First-principles data

Task: estimate the DFT-PBEsol result for Zr4Hf2CB5 (space group P3m1, trigonal) (-3% axial strain along [0001] at fixed cross-section).
Answer: avg. NN distance rNN 2.361 Å, d_min(Hf–first shell) 2.314 Å and longest Hf bond length in the first coordination shell 2.416 Å